Computed values

[HSE06@PBE] Ga2AlP3 (P3m1), (11-20) surface, 5.8 Å film: electron affinity (EA) = 4.9 eV
[PBEsol+D3(BJ)] (010)-oriented BiSeCl surface (Pnma, no. 62), film 8.3 angstroms in thickness: electron affinity (EA) = 3.6 eV
[DFT (PBE)] (10-10)-oriented wurtzite Si0.5Ge0.5 surface (P63mc, no. 186), 10.2 Å film with H-terminated surfaces: electron affinity (EA) = 3.6 eV
[DFT (PBEsol)] (001)-oriented YN surface (Fm-3m, no. 225), film 14.5 angstroms in thickness: electron affinity (EA) = 3.2 eV
[r2SCAN meta-GGA] MgZnSSe (P3m1), (11-20) surface, 8.1 Å film: electron affinity (EA) = 3.2 eV
[DFT (PBE)] (010)-oriented OsSbSe surface (P21/c, no. 14), film 12.6 angstroms in thickness: electron affinity (EA) = 4.5 eV
[PBE+D3(BJ)] gamma-GaSe, 2D slab, 4-layer (remark: doubtful): electron affinity (EA) = 4.1 eV; vs measured: GaSe (phase not stated): electron affinity 3.35 eV
[HSE06@PBE] (0001)-oriented rhombohedral YOF surface (R-3m, no. 166), film 6.3 angstroms in thickness: electron affinity (EA) = 1.4 eV